Calculated properties

compound & space group & functional & remark & result \\
\hline
KLiAl2Sb2 & P-6m2 & r2SCAN+rVV10 & - & maximum eigenvalue of the hole effective-mass tensor 1.42 m0; splitting between the top two valence bands at the VBM 0.60 eV; smallest splitting between the lowest and next conduction bands near the conduction band minimum 1.11 eV; minimum vertical separation between the two highest valence bands near the VBM 0.37 eV \\
Mg3Ga4S9 & P-3m1 & r2SCAN+rVV10 & or more & maximum eigenvalue of the hole effective-mass tensor 50 m0 \\
CaSc2O4 & Pnma & r2SCAN & - & maximum eigenvalue of the hole effective-mass tensor 4.71 m0; splitting between the top two valence bands at the VBM 0.10 eV; smallest splitting between the lowest and next conduction bands near the conduction band minimum 0.20 eV; minimum VB1–VB2 splitting over states near the VBM 0.00 eV; absolute CBM offset between spin channels 0.00 eV; magnitude of the exchange splitting of the valence band edge 0.00 eV \\
Sr2Mn2CuAs3 & P6_3/mmc & r2SCAN & - & maximum eigenvalue of the hole effective-mass tensor 1.71 m0; splitting between the top two valence bands at the VBM 0.00 eV; smallest splitting between the lowest and next conduction bands near the conduction band minimum 0.00 eV; minimum VB1–VB2 splitting over states near the VBM 0.00 eV; absolute CBM offset between spin channels 0.00 eV; magnitude of the exchange splitting of the valence band edge 0.00 eV \\
Ga4GeSiS4 & R3m & r2SCAN+D4 & or more & maximum eigenvalue of the hole effective-mass tensor 50 m0 \\
Hg2O & C2/c & r2SCAN & - & maximum eigenvalue of the hole effective-mass tensor 2.27 m0; splitting between the top two valence bands at the VBM 0.98 eV; smallest splitting between the lowest and next conduction bands near the conduction band minimum 2.02 eV; minimum VB1–VB2 splitting over states near the VBM 0.49 eV; absolute CBM offset between spin channels 0.00 eV; magnitude of the exchange splitting of the valence band edge 0.00 eV \\
GaGeSe & P6_3mc & r2SCAN+rVV10 & - & maximum eigenvalue of the hole effective-mass tensor 1.15 m0; splitting between the top two valence bands at the VBM 0.16 eV; smallest splitting between the lowest and next conduction bands near the conduction band minimum 0.55 eV; minimum VB1–VB2 splitting over states near the VBM 0.06 eV; absolute CBM offset between spin channels 0.00 eV; magnitude of the exchange splitting of the valence band edge 0.00 eV \\
CrSI & P4_2/mmc & r2SCAN+rVV10 & - & maximum eigenvalue of the hole effective-mass tensor 3.72 m0; splitting between the top two valence bands at the VBM 0.54 eV; smallest splitting between the lowest and next conduction bands near the conduction band minimum 0.08 eV; minimum VB1–VB2 splitting over states near the VBM 0.21 eV \\
Ga2AsSeI & Pmn2_1 & r2SCAN & or more & maximum eigenvalue of the hole effective-mass tensor 50 m0 \\
stannite Cu2ZnSiTe4 & I-42m & r2SCAN & - & maximum eigenvalue of the hole effective-mass tensor 0.44 m0; splitting between the top two valence bands at the VBM 0.00 eV; smallest splitting between the lowest and next conduction bands near the conduction band minimum 0.81 eV; minimum VB1–VB2 splitting over states near the VBM 0.00 eV \\
PbO & I4/mmm & r2SCAN & - & maximum eigenvalue of the hole effective-mass tensor 5.436 m0; splitting between the top two valence bands at the VBM 1.40 eV \\
Ge11Si3 & R3 & r2SCAN+rVV10 & - & maximum eigenvalue of the hole effective-mass tensor 0.25 m0; splitting between the top two valence bands at the VBM 0.00 eV; smallest splitting between the lowest and next conduction bands near the conduction band minimum 0.33 eV; minimum VB1–VB2 splitting over states near the VBM 0.00 eV; n-type Nv*K* 11.7 \\
Bi3InS6 & R3m & r2SCAN+rVV10 & - & maximum eigenvalue of the hole effective-mass tensor 1.05 m0; splitting between the top two valence bands at the VBM 0.58 eV; smallest splitting between the lowest and next conduction bands near the conduction band minimum 0.19 eV; minimum VB1–VB2 splitting over states near the VBM 0.20 eV; largest effective mass of either carrier type along any direction 13.23 m0 \\
KZnP & P6_3/mmc & r2SCAN & - & maximum eigenvalue of the hole effective-mass tensor 7.16 m0; splitting between the top two valence bands at the VBM 0.00 eV; smallest splitting between the lowest and next conduction bands near the conduction band minimum 0.74 eV; minimum VB1–VB2 splitting over states near the VBM 0.00 eV; absolute CBM offset between spin channels 0.00 eV; magnitude of the exchange splitting of the valence band edge 0.00 eV \\
SbBO4 & I-4 & r2SCAN & - & maximum eigenvalue of the hole effective-mass tensor 6.34 m0; splitting between the top two valence bands at the VBM 0.29 eV; smallest vertical energy difference between the electron band and the next band near the CB edge 4.21 eV; minimum VB1–VB2 splitting over states near the VBM 0.00 eV \\
MgCdO2 & R-3m & r2SCAN & - & maximum eigenvalue of the hole effective-mass tensor 2.10 m0; splitting between the top two valence bands at the VBM 1.23 eV; smallest splitting between the lowest and next conduction bands near the conduction band minimum 4.69 eV; minimum VB1–VB2 splitting over states near the VBM 0.00 eV \\